First-principles data

formula, symmetry, theory, result
orthorhombic GaCuRhCa2, Imm2, DFT-r2SCAN, resistivity times mean free path along worst axis 29.3 ×10⁻¹⁶ Ω m²
monoclinic PdIrSb6, C2/m, r2SCAN+rVV10, resistivity times mean free path along worst axis 42.5 ×10⁻¹⁶ Ω m²
orthorhombic Ga4Ni3Ca2, Fmmm, DFT-r2SCAN, resistivity times mean free path along worst axis 22.6 ×10⁻¹⁶ Ω m²
triclinic NiAg4F7, P-1, r2SCAN+U, resistivity times mean free path along worst axis 826 ×10⁻¹⁶ Ω m²
monoclinic Sn2Ga6Zn, C2/m, DFT-r2SCAN, resistivity times mean free path along worst axis 14.7 ×10⁻¹⁶ Ω m²
hexagonal InHfPt2, P63/mmc, DFT-r2SCAN, resistivity times mean free path along worst axis 20.0 ×10⁻¹⁶ Ω m²
tetragonal La4Ca2As3N2, I4/mmm, r2SCAN+rVV10, resistivity times mean free path along worst axis 906 ×10⁻¹⁶ Ω m²
Cu2Ag5, I4/mmm, DFT-r2SCAN, resistivity times mean free path along worst axis 9.67 ×10⁻¹⁶ Ω m²
monoclinic Bi3Y6Sb2Se, C2/m, r2SCAN+rVV10, resistivity times mean free path along worst axis 47.5 ×10⁻¹⁶ Ω m²
orthorhombic TlSr2N, Cmcm, r2SCAN+rVV10, resistivity times mean free path along worst axis 228 ×10⁻¹⁶ Ω m²
orthorhombic NiCoY6, Pmc21, DFT-r2SCAN, resistivity times mean free path along worst axis 66.9 ×10⁻¹⁶ Ω m²; spin polarisation of current 3 %
tetragonal Ag2LaCa, P4/mmm, DFT-r2SCAN, resistivity times mean free path along worst axis 12.6 ×10⁻¹⁶ Ω m²
orthorhombic IrLuGe, Pnma, DFT-r2SCAN, resistivity times mean free path along worst axis 46.1 ×10⁻¹⁶ Ω m²
orthorhombic CuLaP2, Fmm2, DFT-r2SCAN, resistivity times mean free path along worst axis 311 ×10⁻¹⁶ Ω m²
orthorhombic Al4Sr2Ba, Immm, DFT-r2SCAN, resistivity times mean free path along worst axis 42.2 ×10⁻¹⁶ Ω m²
tetragonal Ni14MnCr, P4/mmm, DFT-r2SCAN, resistivity times mean free path along worst axis 11.2 ×10⁻¹⁶ Ω m²; spin polarisation of current 30 %
orthorhombic Pd5NiFe6, Immm, DFT-r2SCAN, resistivity times mean free path along worst axis 10.3 ×10⁻¹⁶ Ω m²; spin polarisation of current 50 %
hexagonal Al3CrZr2, P63/mmc, DFT-r2SCAN, resistivity times mean free path along worst axis 30.2 ×10⁻¹⁶ Ω m²; spin polarisation of current 9 %
rhombohedral PaCe6O12, R-3, r2SCAN+U, resistivity times mean free path along worst axis 207 ×10⁻¹⁶ Ω m²; spin polarisation of current 100 %
YZn3, Cmcm, DFT-r2SCAN, resistivity times mean free path along worst axis 17.3 ×10⁻¹⁶ Ω m²
Y2Zr3Ir2, C2/m, DFT-r2SCAN, resistivity times mean free path along worst axis 27.4 ×10⁻¹⁶ Ω m²
tetragonal Rh6WTi, P4/mmm, DFT-r2SCAN, resistivity times mean free path along worst axis 10.2 ×10⁻¹⁶ Ω m²
trigonal PdTe2, P-3m1, r2SCAN+rVV10, resistivity times mean free path along worst axis 15.2 ×10⁻¹⁶ Ω m²
YMgZr2N, P4/mmm, DFT-r2SCAN, resistivity times mean free path along worst axis 16.9 ×10⁻¹⁶ Ω m²
orthorhombic Zn4TaTi, Pmmm, DFT-r2SCAN, resistivity times mean free path along worst axis 30.4 ×10⁻¹⁶ Ω m²
orthorhombic AuSb, Cmcm, r2SCAN+rVV10, resistivity times mean free path along worst axis 24.8 ×10⁻¹⁶ Ω m²
hexagonal Ta3LiB8, P6/mmm, DFT-r2SCAN, resistivity times mean free path along worst axis 58.9 ×10⁻¹⁶ Ω m²
tetragonal BiAuCa2, P4/mmm, r2SCAN+rVV10, resistivity times mean free path along worst axis 67.4 ×10⁻¹⁶ Ω m²
monoclinic RuCa2Si2, C2/m, DFT-r2SCAN, resistivity times mean free path along worst axis 39.4 ×10⁻¹⁶ Ω m²
monoclinic Bi4PtIr, P2/m, r2SCAN+rVV10, resistivity times mean free path along worst axis 12.6 ×10⁻¹⁶ Ω m²
Ca5Mg4, I4/mmm, DFT-r2SCAN, resistivity times mean free path along worst axis 23.7 ×10⁻¹⁶ Ω m²
orthorhombic In9Au2La3, Immm, DFT-r2SCAN, resistivity times mean free path along worst axis 35.2 ×10⁻¹⁶ Ω m²